When tricarbonyl(trimethylenemethane)ruthenium adsorbed on a full inhibitor layer of trichloro(propyl)silane (bound by Si(nPr)Cl3 + H* → SiC3H7Cl2* + HCl; 2.6 per nm²), less one molecule per cell, on amorphous Si$_{3}$N$_{4}$ film surface with NH$_{2}$ and NH site densities of 4.3 and 4.3 nm⁻², respectively (slab cell with a surface area of 1.16 nm²) is calculated with r²SCAN+rVV10 (remark: one patch of a glass that a learned potential made; the slab has a lower form), the shortest distance from the molecule's C to an inhibitor's Cl is 3.37 Å, the height of the precursor's Ru above the undisturbed layer's top heavy atom is 1.8 Å and the net Bader charge of the adsorbed molecule is -0.02 e.